Computed values

PET-OMat-S (machine-learned potential) gives HfSi4C5 [R3m, no. 160] a bulk modulus of 188 GPa.

PET-OMat-S (machine-learned potential) predicts that BiNb2AsS4 [P-3m1, no. 164] has a bulk modulus of 91 GPa.